Simulation summary

Sn3Si4C3 (P1) by PBEsol → DOS near E_F (about ±0.4 eV) 0.217 states/eV per atom
Ba2Si3 (Cmcm) by r2SCAN → DOS near E_F (about ±0.4 eV) 0.457 states/eV per atom
hafnium scandium arsenide HfScAs (Pmm2) by MS-B86bl → DOS near E_F (about ±0.4 eV) 0.688 states/eV per atom
dihafnium silicide (I4/mcm), substitutional Pb impurity at the Hf site, 1-in-16 replacement by r2SCAN+SOC → DOS near E_F (about ±0.4 eV) 0.433 states/eV per atom
nickel indium phosphide Ni5InP (P4/mmm), substitutional S impurity at the P site, 1-in-4 replacement by r2SCAN+SOC (remark: doubtful: the average over energy may be far from the value at the Fermi level itself, and can even change the other way) → DOS near E_F (about ±0.4 eV) 0.408 states/eV per atom
rhombohedral bismuth (R-3m), substitutional Y, 1-in-32 replacement by PBEsol (remark: doubtful) → DOS near E_F (about ±0.4 eV) 0.288 states/eV per atom
HfTiMoNi intermetallic (F-43m), neutral vacant Hf site, 32-atom supercell by PBEsol → DOS near E_F (about ±0.4 eV) 0.807 states/eV per atom
manganese cobalt germanide Mn2CoGe (P4/mmm) by SOGGA → DOS near E_F (about ±0.4 eV) 0.916 states/eV per atom, spin polarization near the Fermi level -7.32 %, largest local magnetic moment (spin contribution) 2.204 μB
SnSi5CGe5 (Cm), neutral Si vacancy (site 4 of 5), 36-atom cell by HSE06 → DOS near E_F (about ±0.4 eV) 0.155 states/eV per atom
ordered Y4Ge2.5Sn0.5 (I-4), substitutional Al impurity at the Ge site (site 1 of 2), x_Al = 10% by r2SCAN → DOS near E_F (about ±0.4 eV) 0.333 states/eV per atom
Au2Cu intermetallic (I4/mmm), substitutional Hg impurity at the Au site, 1-in-18 replacement by HSE06 → DOS near E_F (about ±0.4 eV) 0.229 states/eV per atom
Ba2CaScTi2O9 (P-3m1) by PBEsol → DOS near E_F (about ±0.4 eV) 0.488 states/eV per atom, VRH shear modulus G 88.60 GPa, Hill Young's modulus E_H 224.3 GPa, C11 280.3 GPa, C12 98.56 GPa, C13 101.1 GPa
Ca8As5S (I-4), substitutional Al impurity at the As site (site 2 of 2), 1-in-10 replacement by r2SCAN+SOC → DOS near E_F (about ±0.4 eV) 0.049 states/eV per atom
Ti3Ru8Al5 intermetallic (I4mm), neutral vacant Al site (site 5 of 5), 32-atom supercell by HSE06 → DOS near E_F (about ±0.4 eV) 0.581 states/eV per atom
YGa5Al intermetallic (P4/mmm), neutral interstitial Ga, 28-atom supercell by HISS → DOS near E_F (about ±0.4 eV) 0.316 states/eV per atom
Ru3Pt3Ag4Cu4 (P-1) by HSEsol → DOS near E_F (about ±0.4 eV) 0.481 states/eV per atom
tantalum tungsten germanide TaWGe (P31m), substitutional Ti impurity at the Ta site, 1-in-9 replacement by GAM → DOS near E_F (about ±0.4 eV) 0.439 states/eV per atom
MoWRe2S4Te4 (Cm) by r2SCAN+SOC → DOS near E_F (about ±0.4 eV) 0.225 states/eV per atom
BaGa3Al4 (P4/mmm), Ca substituting for Ba, 1 in 4 by HSE06 → DOS near E_F (about ±0.4 eV) 0.222 states/eV per atom
PtAgCu8Al2 intermetallic (P1), substitutional Li impurity at the Ag site, 1-in-4 replacement by HSEsol → DOS near E_F (about ±0.4 eV) 0.221 states/eV per atom
ordered Zr0.2Ti0.8 (C2/m), substitutional W impurity at the Ti site, 1-in-24 replacement by r2SCAN → DOS near E_F (about ±0.4 eV) 1.446 states/eV per atom
Fe3Ni intermetallic (P2/m), substitutional Co impurity at the Fe site (8-fold site), x_Co = 16.7% by r2SCAN → DOS near E_F (about ±0.4 eV) 0.640 states/eV per atom, spin polarization near the Fermi level -59.73 %, net μ_spin per cell 17.49 μB, largest local magnetic moment (spin contribution) 2.937 μB
silver copper iodide AgCu2I4 (P-42m), neutral vacant Cu site, 28-atom supercell by HSE06 → DOS near E_F (about ±0.4 eV) 0.736 states/eV per atom
Nb4ZnSnC2 (P-6m2), neutral C vacancy, 32-atom cell by r2SCAN+D3(BJ)-ATM → DOS near E_F (about ±0.4 eV) 0.543 states/eV per atom
Ta2Nb2W7Mo intermetallic (P3m1), substitutional Zr impurity at the Nb site (14-fold site), 1-in-6 replacement by r2SCAN → DOS near E_F (about ±0.4 eV) 0.497 states/eV per atom
Mo8IrRuPt4Ni2 (Imm2) by optPBE-vdW → DOS near E_F (about ±0.4 eV) 0.984 states/eV per atom, enthalpy of mixing ΔH_mix from the Amm2 end members Mo4RuPt2Ni and Mo4IrPt2Ni 0.197 meV per atom
Y4Cu2ZnGa intermetallic (R-3m) by SG4 → DOS near E_F (about ±0.4 eV) 0.859 states/eV per atom
calcium nickel silicide Ca3Ni4Si4 (I-43m) by r2SCAN → DOS near E_F (about ±0.4 eV) 0.504 states/eV per atom
Pt2Pd7 intermetallic (P-62m), neutral antisite Pt on the Pd sublattice (11-fold site), 27-atom supercell by r2SCAN+SOC → DOS near E_F (about ±0.4 eV) 1.548 states/eV per atom
Zr3PtPd2Al3 intermetallic (P31m), substitutional Ni impurity at the Pd site, 1-in-6 replacement by PBEsol → DOS near E_F (about ±0.4 eV) 0.641 states/eV per atom
ZrTaC2 (R-3m), neutral B interstitial, 32-atom cell by PBEsol → DOS near E_F (about ±0.4 eV) 0.277 states/eV per atom
Y6AsSe5 (C2/m) by BEEF-vdW → DOS near E_F (about ±0.4 eV) 0.465 states/eV per atom